First-principles data

Task: estimate the rev-vdW-DF2 result for Bi$_\text{S}$ in TaSnSSe$_{3}$ (space group P3m1) (1/4 substitution).
Answer: density of states N(E) averaged over approximately E$_{F}$ ± 0.4 eV 0.372 states/eV per atom

Task: estimate the BEEF-vdW result for the (10-11) surface of RuIr2Co2 (space group R-3m) (9.1 Å film) (remark: doubtful: it includes the strain energy of another functional's geometry).
Answer: surface energy γ 2.67 J m⁻²

Q: What does PBEsol+DMFT give for neutral In$_\text{i}$ in CuIn$_{4}$MnSe$_{8}$ (space group R3m) (cell size N$_{atoms}$ = 28)?
A: The maximum long-time d-shell magnetic moment in the paramagnetic phase is 4.360 μ_B and the max. d-shell μ$_{inst}$ is 4.418 μ_B.

Task: estimate the DFT-PBEsol result for the (10-11) Mo$_{6}$Cr$_{7}$ surface (space group R-3m) (slab thickness = 4.1 Å) (remark: doubtful).
Answer: work function 4.31 eV